Simulation summary

Compound  Space group  Method  Result
Pt<sub>2</sub>ThB<sub>2</sub>C  I4/mmm, tetragonal  DFT-r2SCAN  mass density 13.63 g cm⁻³; energy above the lowest-energy combination of other phases 33 meV atom⁻¹; cohesive energy E<sub>c</sub> 6.93 eV per atom; density of states at the Fermi energy 0.42 per eV per atom
TlAuS  Cmcm  vdW-DF-cx  calculated minimum direct band gap 0.48 eV